Computed values

Within HSE06, the Ta-Nb-Co compound TaNb₃Co₄ (Pm, #6) (remark: doubtful: it includes the strain energy of another functional's geometry) is found to have an enthalpy of mixing ΔH_mix from the Cmcm end members TaCo and NbCo of -0.491 meV atom⁻¹. Ta3Nb5Co8 (Cm) was studied in HSE06 (remark: doubtful: it includes the strain energy of another functional's geometry), where its enthalpy of mixing ΔH_mix from the Cmcm end members TaCo and NbCo equals -0.415 meV atom⁻¹.